Computed values

HSEsol run on Al2 As3 Ga1(101̄0) surface (P6₃mc), film thickness 10.4 Å finished: calculated smallest direct gap = 1.933 eV
HSE run on Pb1 S1 Se1 Sn1(010) surface (Cm), film thickness 6.3 Å finished: calculated smallest direct gap = 1.229 eV
r²SCAN run on As1 F1 Sr1 Zn1 (P4/nmm) finished: calculated smallest direct gap = 1.061 eV
LDA run on Pb3S2Te (C2/c), (010) surface, 19.5 Å film finished: calculated smallest direct gap = 0.243 eV
MGGAC run on tetragonal CsAgCl₂ finished: calculated smallest direct gap = 3.477 eV
r²SCAN run on K2SnBr4 (C2/m), (110) surface, 8.1 Å film finished: calculated smallest direct gap = 3.453 eV
HSE run on Ac1 Cs1 S2(112̄0) surface (R3m), film thickness 6.6 Å finished: calculated smallest direct gap = 2.847 eV
GGA-PBEsol run on stannite Ag₂CdGeSe₄(100) surface, film thickness 14.7 Å finished: calculated smallest direct gap = 0.745 eV
HSE06@PBE run on W2S3Se (Cm), sheet, 2 layers finished: calculated smallest direct gap = 1.836 eV
vdW-DF2 run on Ag1 As1 Ca1 O4(100) surface (I4̄), film thickness 11.1 Å finished: calculated smallest direct gap = 1.870 eV
GGA-PBEsol run on SrRhO6At (P312) finished: calculated smallest direct gap = 0.540 eV
N12-SX run on Al2 Ga3 P2 Sb3(010) surface (Cm), film thickness 4.1 Å finished: calculated smallest direct gap = 2.181 eV